First-principles data

Mg2CoGa3 in Cmcm by r2SCAN meta-GGA => volume dependence of the magnetic moment, ∂ln m/∂ln V 9.61, inverse volume compressibility 79.7 GPa
Y4PdSn3 in Pmm2 by r2SCAN meta-GGA => formation energy per atom -0.83 eV per atom
Rb3CaF6 in P-1 by r2SCAN meta-GGA => electron effective mass me* at 9° to [111] 6.3 m_e, effective mass mn* for electrons 8° away from the a axis 15 m_e
C28H24N2O2S in C2 by r2SCAN+rVV10 => conduction-band effective mass 3.60 m_e
Ti2IrPt in P4/mmm by r2SCAN meta-GGA => Ti-site μ_spin magnitude (incl. SOC) 0.42 μ_B
Zr4Au3In in P4/mmm by r2SCAN meta-GGA => average net Bader charge per Zr atom 1.32 e, average net Bader charge per Au atom -1.54 e, average net Bader charge per In atom -0.64 e
TiCuIn2 in P4/mmm by r2SCAN meta-GGA => formation energy per atom -0.14 eV per atom
C17H14FIO2S in P-1 by r2SCAN+rVV10 => me* (DOS) 9.7 m_e, effective density of states for electrons at T = 300 K 7.6e+20 per cm³, energy of the next conduction band above the lowest one 0.01 eV, hole mass 8.8 m_e, effective hole mass for density of states calculations 8.3 m_e, 300 K effective density of valence-band states NV 6e+20 per cm³
TiPdPt in Pnma by r2SCAN meta-GGA => unscreened Drude plasma energy 2.63 eV, smallest eigenvalue of the unscreened plasma frequency tensor 2.13 eV, lowest plasmon excitation energy 11.21 eV, solar absorptivity of the opaque material 43 %, luminous transmittance T_lum for a 10 nm thin film 18 %, bandwidth of hyperbolic dispersion 0.00 eV
AlVO3 in P1 by r2SCAN+U => per-atom electron population of the occupied Al(3p) states 0.6, Al 3p-band center vs. VBM (occupied states) -6.36 eV, per-atom electron population of the occupied V(3d) states 3.2, V 3d-band center vs. VBM (occupied states) -2.83 eV, per-atom electron population of the occupied O(2p) states 5.1, O 2p-band center vs. VBM (occupied states) -5.09 eV
Ca5Pd6Ge6 in Im-3m by r2SCAN meta-GGA (remark: metallic, and in good metals electrons carry most of the heat) => Wiedemann–Franz electronic thermal conductivity at 300 K 37 W/(m·K), ratio of bulk modulus to shear modulus 1.77, longitudinal speed of sound 4.73 km/s, transverse acoustic velocity 2.68 km/s, Debye sound velocity vD 2.98 km/s, Debye temperature TD 328 K, minimum lattice thermal conductivity 0.77 W/(m·K)
Tl3Cu2O4 in C2/c by r2SCAN meta-GGA => electron mass 23° off the c-axis 1.0 m_e, electron mass in a direction 23° away from the perpendicular to the b–c plane 1.8 m_e, electron effective mass along the b axis 5.0 m_e